Within r²SCAN+rVV10 with HSE06 band edges, Pm-3m PbTiO3 (100) on top of P6_3/mmc MoSe2 (0001) is found to have a hole barrier from the film into the substrate of -0.200 eV and an electron barrier from the substrate into the film of 1.11 eV.